Computed values

an N vacancy near the interface of Al2O3 on GaN(0001) (0.9 Å into the GaN from interface 2, the N face, (000-1), of GaN against Al2O3) was studied in TASK (remark: one site in one model; a metastable level in HSE06; a lower state of another sort isn't counted; the same calculation in HSE06 missed its lab check), where its (+3/+2) charge transition level above the VBM of GaN equals 0.35 eV.

Within HISS, the oxygen interstitial (O_i) in the vicinity of the bixbyite In2O3(001)–amorphous Al2O3 interface (0.4 Å into the amorphous Al2O3 from interface 2, bonded to 2 Al + 1 In at charge +2, bonded to 4 Al at charge -2, Fermi level at the VBM of bixbyite In2O3, against O2 molecules) (remark: one site in one model; the defect moves or rebonds away from this site; its depth differs with its charge; not checked against measurements) is found to have a defect formation energy E_f for q = +1 of -0.34 eV and a defect formation energy E_f for q = -1 of 4.30 eV.